First-principles data

With G0W0@ωB97X-D3(BJ)//ωB97X-D3(BJ), we obtain for gaseous PCl2(SH) (name: dichloro(sulfanyl)phosphine) (remark: not checked against measurements) a binding energy of occupied level 10 (counted from the highest, with levels of like energy grouped) of 23.7 eV, a binding energy of occupied level 11 (counted from the highest, with levels of like energy grouped) of 25.5 eV and a binding energy of occupied level 12 (counted from the highest, with levels of like energy grouped) of 26.9 eV. With G0W0@ωB97X-D3(BJ)//ωB97X-D3(BJ), we obtain for gaseous CHF2CHF2 (name: 1,1,2,2-tetrafluoroethane) (remark: not checked against measurements) a binding energy of occupied level 10 (counted from the highest, with levels of like energy grouped) of 20.1 eV, a binding energy of occupied level 11 (counted from the highest, with levels of like energy grouped) of 20.1 eV, a binding energy of occupied level 12 (counted from the highest, with levels of like energy grouped) of 20.5 eV, a binding energy of occupied level 13 (counted from the highest, with levels of like energy grouped) of 23.1 eV, a binding energy of occupied level 14 (counted from the highest, with levels of like energy grouped) of 25.9 eV and a binding energy of occupied level 15 (counted from the highest, with levels of like energy grouped) of 38.4 eV.